Co2PtNi2Al5 (space group #123), (110) surface, 4.0 Å thick layer / vdW-DF2 (remark: doubtful: it includes the strain energy of another functional's geometry) / surface energy γ 1.3 J m⁻²
In2CrAlO6 (space group #146), substitutional F on the O site (site 2 of 2), F doping level: 8.33% / HISS / calculated energy gap between occupied and unoccupied states 2.438 eV / total spin moment m_s of the cell 7 μ_B / maximum site-projected spin moment 3.310 μ_B
LaTe2S, nanosheet / r²SCAN+SOC (remark: doubtful) / vacuum work function 4.9 eV
Ti4MoC5 (space group R-3m), B substituting for C (site 1 of 3), 1 in 20 / r²SCAN+SOC / substitution energy E_sub 1.3 eV
CsAlC2O6 (space group #148), neutral interstitial Ar, 40-site supercell, all Δμ = 0 relative to the elemental phases / GGA-PBEsol / defect formation enthalpy ΔH_f 1.6 eV
LaPtAs (space group P63/mmc), neutral As vacancy, 36-atom cell / r²SCAN / average displacement of first-nearest-neighbor atoms away from the defect site -0.146 angstrom / greatest distance moved by any host atom 0.152 angstrom
scheelite SrWO4 (space group I41/a), Mn substituting for W, 1 in 8 / r²SCAN+rVV10 (remark: doubtful: it includes the strain energy of another functional's geometry) / substitution energy E_sub 4.4 eV
orthorhombic copper germanium selenide, (010) surface, 17.5 Å thick layer / LDA / surface energy γ 0.5 J m⁻²
Y2CuAl3 (space group #156), substitutional Ag on the Cu site, sublattice concentration 1/4 / r²SCAN / unit-cell parameter a 4.471 angstrom / c 7.236 angstrom / average bond length at the dopant site (10 nearest neighbors) 2.994 angstrom / relative change in mean atomic volume 1.213 %
Ca2MgAu3Al4 (space group #115), neutral Mg antisite on the Al site (site 2 of 3), 30-site supercell, all Δμ = 0 relative to the elemental phases / GGA-PBEsol / defect formation enthalpy ΔH_f 0.3 eV
Rb2CuCl2Br2 (space group #64), (001) surface, 3.6 Å thick layer / PET-OMat-S (machine-learned potential) / surface energy γ 0.1 J m⁻²
ScZrN2 (space group #166), (11-20) surface, 4.8 Å thick layer / GGA-PBEsol / surface energy γ 3.1 J m⁻²